Computed values

- cadmium mercury telluride (Cd₅HgTe₆) (#5): r²SCAN mean electron mass 0.07 electron masses
- calcium tin bromide (CaSn₂Br₆) (#12), isolated sheet, 2 layers thick: HSE06 mean electron mass 0.43 electron masses
- KRhSeS (#12): PBEsol (remark: doubtful) mean electron mass 0.53 electron masses
- SrZn2P2 (I4/mmm): HISS mean electron mass 0.27 electron masses
- silver gold oxide (AgAuO₃) (#9): r²SCAN mean electron mass 1.15 electron masses
- AlInGa₆Te₄Se₄ (#1): rev-vdW-DF2 (remark: doubtful: the gap is so narrow that the bands may be inverted) mean electron mass 0.09 electron masses
- cesium rubidium niobium nitride (CsRbNb₂N₄) (#216): r²SCAN mean electron mass 0.36 electron masses
- scandium(III) selenide (#167): OFR2 mean electron mass 1.10 electron masses